Calculated properties

Formula & Functional & Remark & ZPE-uncorrected reaction energy (electronic energies only) [eV] & Reaction Gibbs energy at 200 °C with all gaseous species at partial pressures of 1 bar [eV] & Reaction Gibbs energy at 300 °C with all gaseous species at partial pressures of 1 bar [eV] & Reaction Gibbs energy at 400 °C with all gaseous species at partial pressures of 1 bar [eV] \\
\hline
reaction 3 HfSi(s) + SiH3CH3(g) → 2 HfSi2(s) + HfC(s) + 3 H2(g) & optB88-vdW//rev-vdW-DF2 & not checked against measurements & 0.00 & -1.30 & -1.49 & -1.70 \\